Calculated properties

Compound & Space group & Case & Theory & Remark & Result \\
\hline
Ti3Nb2Ru5 & P2/m & (110) surface, 11.2 Å film & DFT-r2SCAN & - & mean nearest-neighbor separation 2.555 Å; geometric slab thickness excluding atomic radii 10.37 Å; separation of the closest pair of atoms 2.433 Å \\
tetragonal Cs$_2$PtHgBr$_6$ (cesium platinum mercury bromide) & I4/mmm & (100) face, 11.7 Å slab & DFT-r2SCAN & - & mean nearest-neighbor separation 2.730 Å; geometric slab thickness excluding atomic radii 11.29 Å; separation of the closest pair of atoms 2.445 Å \\
tetragonal BaIr$_8$P$_4$ (barium iridium phosphide) & I4/m & (110) face, 7.3 Å slab & DFT-r2SCAN & - & mean nearest-neighbor separation 2.348 Å; geometric slab thickness excluding atomic radii 5.526 Å; separation of the closest pair of atoms 2.223 Å \\
ScSr$_2$SbO$_6$ & - & (010)-oriented film, roughly 11 Å in thickness, outermost O sites occupied by S & DFT-PBEsol & - & mean nearest-neighbor separation 2.129 Å; thickness d from the bottommost to the topmost atom 12.05 Å; nearest-neighbour distance from a substitution site to the rest of the slab 2.305 Å \\
tetragonal MgFe$_4$Sn$_6$ intermetallic & I$\bar{4}$2m & (001) face, 9.5 Å slab & DFT-r2SCAN & - & mean nearest-neighbor separation 2.619 Å; geometric slab thickness excluding atomic radii 9.475 Å; separation of the closest pair of atoms 2.396 Å \\
monoclinic S$_4$VW & Cm & 2D form, 2-layer & r²SCAN+D3(BJ) & - & mean nearest-neighbor separation 2.359 Å; thickness d from the bottommost to the topmost atom 9.031 Å; mean interlayer spacing ⟨d⟩ 6.004 Å \\
cubic SrAgBi intermetallic & F$\bar{4}$3m & (110) face, 5.0 Å slab & DFT-r2SCAN & - & mean nearest-neighbor separation 2.919 Å; geometric slab thickness excluding atomic radii 2.715 Å; separation of the closest pair of atoms 2.890 Å \\
tetragonal Nb$_5$W$_2$ intermetallic & I4/mmm & (100) face, 4.8 Å slab & DFT-r2SCAN & - & mean nearest-neighbor separation 2.644 Å; geometric slab thickness excluding atomic radii 2.950 Å; separation of the closest pair of atoms 2.408 Å \\
tetragonal V$_5$W$_4$Cr intermetallic & P4/mmm & (110) face, 6.4 Å slab & DFT-r2SCAN & - & mean nearest-neighbor separation 2.572 Å; geometric slab thickness excluding atomic radii 4.302 Å; separation of the closest pair of atoms 2.433 Å \\
tetragonal NiAu$_4$Cu$_5$ intermetallic & P4/mmm & (110) face, 8.2 Å slab & DFT-r2SCAN & - & mean nearest-neighbor separation 2.568 Å; geometric slab thickness excluding atomic radii 6.102 Å; separation of the closest pair of atoms 2.353 Å \\
orthorhombic Ba$_2$GaSe (barium gallium selenide) & Cmcm & (001) face, 6.8 Å slab & DFT-r2SCAN & - & mean nearest-neighbor separation 2.947 Å; geometric slab thickness excluding atomic radii 4.729 Å; separation of the closest pair of atoms 2.482 Å \\
(11$\bar{2}$0)-oriented wurtzite AlAs surface & - & 6.0 Å slab & DFT-r2SCAN & - & mean nearest-neighbor separation 2.426 Å; geometric slab thickness excluding atomic radii 4.401 Å; separation of the closest pair of atoms 2.399 Å \\
(010)-oriented monoclinic ordered Sn$_{0.2}$Ge$_{0.8}$Te surface & Cm & 6.3 Å slab & DFT-PBEsol & - & mean nearest-neighbor separation 2.703 Å; geometric slab thickness excluding atomic radii 4.291 Å; separation of the closest pair of atoms 2.563 Å \\
HfPdGa2 & Pnma & (100) surface, 6.5 Å film & DFT-r2SCAN & - & mean nearest-neighbor separation 2.574 Å; geometric slab thickness excluding atomic radii 5.571 Å; separation of the closest pair of atoms 2.489 Å \\
SrBiO2Cl & P21/m & (010) surface, 4.2 Å film & DFT-HSE06 & - & mean nearest-neighbor separation 2.289 Å; geometric slab thickness excluding atomic radii 2.352 Å; separation of the closest pair of atoms 2.025 Å \\
(100)-oriented tetragonal NbRbCs$_2$OF$_5$ surface & I4mm & 13.3 Å slab & DFT-r2SCAN & - & mean nearest-neighbor separation 2.271 Å; geometric slab thickness excluding atomic radii 12.25 Å; separation of the closest pair of atoms 1.781 Å \\
(110)-oriented LiMgPdSn-type SnCoFeTi surface & - & 4.2 Å slab & DFT-r2SCAN & doubtful & mean nearest-neighbor separation 2.469 Å; geometric slab thickness excluding atomic radii 2.836 Å; separation of the closest pair of atoms 2.400 Å \\
tetragonal NbVB (niobium vanadium boride) & I4/mmm & (100) face, 8.2 Å slab & DFT-r2SCAN & - & mean nearest-neighbor separation 2.316 Å; geometric slab thickness excluding atomic radii 6.909 Å; separation of the closest pair of atoms 2.175 Å \\
La3AgO6 & P2/m & (110) surface, 12.7 Å film & DFT-HSE06 & - & mean nearest-neighbor separation 2.158 Å; geometric slab thickness excluding atomic radii 11.55 Å; separation of the closest pair of atoms 1.975 Å \\
tetragonal UBiTe (uranium bismuth telluride) & P4/nmm & (100) face, 8.7 Å slab & DFT-PBEsol & - & mean nearest-neighbor separation 3.069 Å; geometric slab thickness excluding atomic radii 6.931 Å; separation of the closest pair of atoms 3.002 Å \\
trigonal MgInVCl$_6$ (magnesium indium vanadium chloride) & P312 & (11$\bar{2}$0) face, 12.6 Å slab & DFT-r2SCAN & - & mean nearest-neighbor separation 2.417 Å; geometric slab thickness excluding atomic radii 12.60 Å; separation of the closest pair of atoms 2.227 Å \\
tetragonal Ta$_5$W$_4$Pd intermetallic & P4/mmm & (110) face, 9.1 Å slab & DFT-r2SCAN & - & mean nearest-neighbor separation 2.696 Å; geometric slab thickness excluding atomic radii 6.754 Å; separation of the closest pair of atoms 2.632 Å \\
orthorhombic AgPbI$_3$ (silver lead iodide) & Cmc2$_1$ & two-dimensional crystal, 2-layer stack & r²SCAN+D3(BJ) & - & mean nearest-neighbor separation 2.897 Å; thickness d from the bottommost to the topmost atom 20.39 Å; mean interlayer spacing ⟨d⟩ 11.46 Å \\
CuGeSiP$_3$ & - & (010)-oriented film, about 8 Å thick, orientation given in the ordered crystal's axes, with arsenic in place of the outermost phosphorus & DFT-PBEsol & - & mean nearest-neighbor separation 2.254 Å; thickness d from the bottommost to the topmost atom 6.872 Å; nearest-neighbour distance from a substitution site to the rest of the slab 2.299 Å \\
tetragonal TiBi intermetallic & P4/nmm & two-dimensional crystal, 2-layer stack & r²SCAN+D3(BJ) & - & mean nearest-neighbor separation 2.893 Å; thickness d from the bottommost to the topmost atom 12.47 Å; mean interlayer spacing ⟨d⟩ 7.884 Å \\
hexagonal FrScSe$_2$ (francium scandium selenide) & P6$_3$/mmc & (11$\bar{2}$0) face, 10.0 Å slab & DFT-HSE06 & - & mean nearest-neighbor separation 2.867 Å; geometric slab thickness excluding atomic radii 9.807 Å; separation of the closest pair of atoms 2.562 Å \\
monoclinic Sr$_2$AuCu intermetallic & P2$_1$/m & (010) face, 6.7 Å slab & DFT-r2SCAN & - & mean nearest-neighbor separation 2.898 Å; geometric slab thickness excluding atomic radii 4.588 Å; separation of the closest pair of atoms 2.589 Å \\
Ta3Mo2Rh & - & (010) film, about 13 Å thick ({110} on the underlying cubic axes), with W for the outermost Mo & DFT-PBEsol & - & mean nearest-neighbor separation 2.709 Å; thickness d from the bottommost to the topmost atom 11.10 Å; nearest-neighbour distance from a substitution site to the rest of the slab 2.659 Å \\
MnFe3Co3 & R3m & (11-20) surface, 6.1 Å film & DFT-PBEsol & doubtful & mean nearest-neighbor separation 2.362 Å; geometric slab thickness excluding atomic radii 5.156 Å; separation of the closest pair of atoms 2.286 Å \\
(010)-oriented orthorhombic MnSbS$_2$Cl surface & Pnma & 3.8 Å slab & DFT-r2SCAN & not the ground state & mean nearest-neighbor separation 2.385 Å; geometric slab thickness excluding atomic radii 2.701 Å; separation of the closest pair of atoms 2.304 Å \\
rhombohedral Pt$_2$AgB (platinum silver boride) & R3m & (11$\bar{2}$0) face, 4.5 Å slab & DFT-r2SCAN & - & mean nearest-neighbor separation 2.215 Å; geometric slab thickness excluding atomic radii 3.270 Å; separation of the closest pair of atoms 1.968 Å \\
TiGe & - & (001) film, about 9 Å thick, with Zr for the outermost Ti & DFT-PBEsol & - & mean nearest-neighbor separation 2.579 Å; thickness d from the bottommost to the topmost atom 7.776 Å; nearest-neighbour distance from a substitution site to the rest of the slab 2.633 Å \\